With HSE06, we obtain for vacant O site near the boundary between non-crystalline ZrO2 and non-crystalline Al2O3 (z = 0.1 Å into amorphous Al2O3, with z = 0 at interface 1) (remark: one site in one model; a metastable level; the glass itself may hold the carrier; a nearby site is lower; a lower state of another sort isn't counted; this method missed its lab check) a transition level above valence band of amorphous ZrO2 (0/-1) of 4.38 eV.